Within GGA-PBE, SrAl4 (I4/mmm, no. 139) is found to have a unit-cell edge length a of 4.464 Å, a c lattice constant of 11.25 Å, a ρ_calc of 2.897 g/cm³ and a mean nearest-neighbor separation of 2.807 Å. Experiment gives it a = 4.46 Å (BaAl4 type (D1_3), X-ray diffraction) and a density of 2.948 g/cm³ (X-ray density).